At the r2SCAN ΔSCF level, an In atom (neighbours O at 2.06, 2.11, 2.12, 2.18 and 2.23 Å; nearest metal Zn at 3.02 Å) in reduced-density amorphous InGaZnO₄ (ρ = 5.24 g cm⁻³) (pristine structure from quench run 4) (remark: not checked against measurements; a learned potential made the glass) shows an In 3d XPS binding energy shift vs. the mean over In atoms in the defect-free film of -0.25 eV.